First-principles data

Calculations on the yttrium lutetium scandium oxide Y2LuScO6 [R3] with PBE yield a calculated maximum bandgap in the neighbourhood of the Fermi energy of 4.345 eV and a calculated E_LUMO − E_HOMO of 4.345 eV.
Calculations on a neutral arsenic interstitial in zinc-blende BAs (32-atom supercell) with PBE (remark: doubtful: the moment doesn't fit the electron count, so bands are partly filled on this k-mesh) yield a calculated maximum bandgap in the neighbourhood of the Fermi energy of 0.345 eV and a calculated E_LUMO − E_HOMO of 0.000 eV. As measured, undoped BAs (zincblende, F-43m) has a band gap of 1.82 eV.
With rVV10, we obtain for a phosphorus substitutional on tellurium (site 2 of 4) in SnGeBi4Te8 [P-1] (substituted fraction x = 1/16) a calculated maximum bandgap in the neighbourhood of the Fermi energy of 0.432 eV and a calculated E_LUMO − E_HOMO of 0.000 eV.
Calculations on an isolated sheet of HfSn2S5Se with PBE yield a calculated maximum bandgap in the neighbourhood of the Fermi energy of 0.593 eV and a calculated E_LUMO − E_HOMO of 0.593 eV.